InGaZnO<sub>4</sub> in a low-density amorphous state at 5.53 g/cm³, O atom (bonded to 1 In, 1 Ga and 2 Zn; 2.67 Å from the defect) at interstitial H (charge +1; as a hydroxyl; nearest metals Zn at 2.4 Å, In at 2.6 Å, In at 2.7 Å, Ga at 2.9 Å and In at 3.4 Å) / r²SCAN (remark: such values missed their lab check; a learned potential made the glass; includes a lasting rearrangement of the glass) / quadrupole coupling C_Q of ¹⁷O 3.65 MHz / field-gradient asymmetry η 0.46